DFT-HSE06 gives C on As's site next to interstitial Li in zinc-blende GaAs (F-43m) (in its lowest form at each charge) a lowest principal value of the elastic dipole (positive if it expands the crystal) (charge 0) of -9.7 eV, a middle principal value of the elastic dipole (positive if it expands the crystal) (charge 0) of -8.8 eV and a highest principal value of the elastic dipole (positive if it expands the crystal) (charge 0) of -8.8 eV.
DFT-HSE06 predicts that the S_O-Y_Hf associate in monoclinic HfO2 (#14) (lowest-energy configuration for each charge state) (remark: not checked against measurements) has a lowest principal value of the elastic dipole (positive if it expands the crystal) (charge -1, Fermi level at the valence band top) of 2.3 eV, a middle principal value of the elastic dipole (positive if it expands the crystal) (charge -1, Fermi level at the valence band top) of 18.0 eV and a highest principal value of the elastic dipole (positive if it expands the crystal) (charge -1, Fermi level at the valence band top) of 31.3 eV.
DFT-HSE06 predicts that the Ti_In-Zn_In associate in bixbyite In2O3 (lowest-energy configuration for each charge state) (remark: not checked against measurements) has a lowest principal value of the elastic dipole (positive if it expands the crystal) (charge 0) of -14.1 eV, a middle principal value of the elastic dipole (positive if it expands the crystal) (charge 0) of -9.0 eV and a highest principal value of the elastic dipole (positive if it expands the crystal) (charge 0) of -8.8 eV.
DD-r2SCAN gives Ga on Si's site next to Pt on Si's site in diamond cubic Si (Fd-3m) (in its lowest form at each charge) a lowest principal value of the elastic dipole (positive if it expands the crystal) (charge +1, Fermi level at the valence band top) of 0.0 eV, a middle principal value of the elastic dipole (positive if it expands the crystal) (charge +1, Fermi level at the valence band top) of 1.5 eV and a highest principal value of the elastic dipole (positive if it expands the crystal) (charge +1, Fermi level at the valence band top) of 1.5 eV.
DFT-HSE06 gives the B_Si-C_Si associate in 3C-SiC (lowest-energy configuration for each charge state) (remark: not checked against measurements) a lowest principal value of the elastic dipole (positive if it expands the crystal) (charge +1, Fermi level at the valence band top) of -25.3 eV, a middle principal value of the elastic dipole (positive if it expands the crystal) (charge +1, Fermi level at the valence band top) of -22.1 eV and a highest principal value of the elastic dipole (positive if it expands the crystal) (charge +1, Fermi level at the valence band top) of -8.5 eV.
DFT-HSE06 predicts that the Mg_Si-Mg_Si associate in alpha-quartz SiO2 (#154) (lowest-energy configuration for each charge state) (remark: the supercell may bias an open shell's anisotropy; depends on the cell's size; not checked against measurements) has a lowest principal value of the elastic dipole (positive if it expands the crystal) (charge -1, Fermi level at the valence band top) of -1.9 eV, a middle principal value of the elastic dipole (positive if it expands the crystal) (charge -1, Fermi level at the valence band top) of 7.9 eV and a highest principal value of the elastic dipole (positive if it expands the crystal) (charge -1, Fermi level at the valence band top) of 14.7 eV.
DD-r2SCAN gives the Li_Ga-Si_Ga associate in monoclinic Ga2O3 (lowest-energy configuration for each charge state) (remark: the supercell may bias an open shell's anisotropy; not checked against measurements) a lowest principal value of the elastic dipole (positive if it expands the crystal) (charge +1, Fermi level at the valence band top) of -5.7 eV, a middle principal value of the elastic dipole (positive if it expands the crystal) (charge +1, Fermi level at the valence band top) of -2.9 eV and a highest principal value of the elastic dipole (positive if it expands the crystal) (charge +1, Fermi level at the valence band top) of -0.5 eV.
DFT-HSE06 predicts that Ca on Al's site next to interstitial Cu in α-Al2O3 (R-3c) (in its lowest form at each charge) (remark: the supercell may bias an open shell's anisotropy; not checked against measurements) has a lowest principal value of the elastic dipole (positive if it expands the crystal) (charge +1, Fermi level at the valence band top) of 31.0 eV, a middle principal value of the elastic dipole (positive if it expands the crystal) (charge +1, Fermi level at the valence band top) of 33.2 eV and a highest principal value of the elastic dipole (positive if it expands the crystal) (charge +1, Fermi level at the valence band top) of 48.2 eV.
DFT-HSE06 predicts that the Be_Al-Si_Al associate in AlN (lowest-energy configuration for each charge state) (remark: not checked against measurements) has a lowest principal value of the elastic dipole (positive if it expands the crystal) (charge +1, Fermi level at the valence band top) of -11.7 eV, a middle principal value of the elastic dipole (positive if it expands the crystal) (charge +1, Fermi level at the valence band top) of -11.7 eV and a highest principal value of the elastic dipole (positive if it expands the crystal) (charge +1, Fermi level at the valence band top) of 2.0 eV.
DFT-HSE06 predicts that the Ag_Zn-Zn_i associate in ZnO (lowest-energy configuration for each charge state) (remark: not checked against measurements) has a lowest principal value of the elastic dipole (positive if it expands the crystal) (charge +1, Fermi level at the valence band top) of 16.4 eV, a middle principal value of the elastic dipole (positive if it expands the crystal) (charge +1, Fermi level at the valence band top) of 17.0 eV and a highest principal value of the elastic dipole (positive if it expands the crystal) (charge +1, Fermi level at the valence band top) of 18.3 eV.
DD-r2SCAN gives the C_O-Cl_O associate in baddeleyite (ZrO2) (lowest-energy configuration for each charge state) (remark: not checked against measurements) a lowest principal value of the elastic dipole (positive if it expands the crystal) (charge +3, Fermi level at the valence band top) of -2.4 eV, a middle principal value of the elastic dipole (positive if it expands the crystal) (charge +3, Fermi level at the valence band top) of 12.6 eV and a highest principal value of the elastic dipole (positive if it expands the crystal) (charge +3, Fermi level at the valence band top) of 19.1 eV.
DFT-HSE06 gives the point defect Fe_Sn in rutile SnO2 (#136) (lowest-energy configuration for each charge state) (remark: the supercell may bias an open shell's anisotropy; not checked against measurements) a lowest principal value of the elastic dipole (positive if it expands the crystal) (charge -1, Fermi level at the valence band top) of -4.7 eV, a middle principal value of the elastic dipole (positive if it expands the crystal) (charge -1, Fermi level at the valence band top) of -3.4 eV and a highest principal value of the elastic dipole (positive if it expands the crystal) (charge -1, Fermi level at the valence band top) of -1.0 eV.